Crystal; Symmetry; Case; Method; Remark; Result
KLiTa₂O₆; Fm3̄m; -; DFT-r2SCAN; -; "density 6.732 g/cm³; mean distance to the nearest neighbour 2.145 Å; lattice constant a 7.922 Å; mean distance from K to its 12 nearest neighbours 2.801 Å; mean distance from Li to its 12 nearest neighbours 2.801 Å"
CsLi₂TeI; I4mm; -; DFT-HSE06; -; theoretical smallest direct gap 3.704 eV
Cu₂MgSiTe₄; I4̄; -; DFT-PBEsol; -; formation energy -0.22 eV/atom
Sr2Mg2SiGe; Pmc21; -; PET-OMAD-S (machine-learned potential); -; bulk modulus 42 GPa
LiNiBr₄; I4̄; -; DFT-HSE06; not the ground state; magnetic moment 0.50 μB/atom
AuGaSTe; I2₁2₁2₁; -; HISS; -; theoretical band gap 1.00 eV
TaNbO₂I₄; Cm; -; rVV10; doubtful; hole mass (harmonic mean over directions) 2.047 m_e
GeS2; Fdd2; -; DFT-PBEsol; without LO-TO splitting; highest zone-center phonon 428 cm-1
Sn₂S₃Te; P3̄m1; +1% biaxial strain in the (0001) plane, other dimensions held; r²SCAN+rVV10+SOC; -; "energy relative to the unstrained cell 2.257 meV/atom; mean in-plane stress, positive in tension 1.378 GPa"
NbRh₂Cu; P4/mmm; on the lattice of ZrRh2Cu; DFT-HSE06; -; "density of states within about 0.2 eV of the Fermi level 0.211 states/eV per atom; mean Fermi velocity 5.837 10⁵ m/s"
Zr₄Fe₄AlGa; C2/m; -; DFT-PBEsol; -; "longitudinal speed of sound in a polycrystal 5.597 km/s; transverse speed of sound in a polycrystal 2.678 km/s; elastic Debye temperature 358.5 K"
CaCuNiGa2; I-4m2; -; DFT-HSE06; -; density of states within about 0.2 eV of the Fermi level 0.379 states/eV per atom